DFT results

Compound; Symmetry; System; Functional; Remark; Lowest principal value of the elastic dipole difference, saddle point minus orientation-averaged ground state (positive = expansive) [eV]; Intermediate principal value of the saddle-point elastic dipole tensor relative to the orientation-averaged ground state (positive = expansive) [eV]; Largest principal value of the saddle-point elastic dipole tensor relative to the orientationally averaged ground-state dipole tensor (positive for lattice expansion) [eV]
hcp Ru; P63/mmc; Si migration by the vacancy mechanism, path: the lowest for long-range travel, on Ru's site, paired with a vacancy of Ru; RPBE; "a rival form or path lies close; the same calculation in PBEsol missed its lab check"; -1.5; 1.6; 11.7
hexagonal gallium mononitride; -; interstitial K diffusion, path: the lowest for long-range travel within one plane, charge +1; HSE; not checked against measurements; -8.2; 3.0; 4.4